LaF3(0001), reaction La* + 3 F* + HI(g) → La vacancy + LaF2I(g) + HF(g) at a top La atom (originally bonded to 9 F), 1.33 nm² surface cell by r2SCAN+rVV10 (remark: this method missed its lab check on which materials etch) => overall reaction energy per atom removed 6.27 eV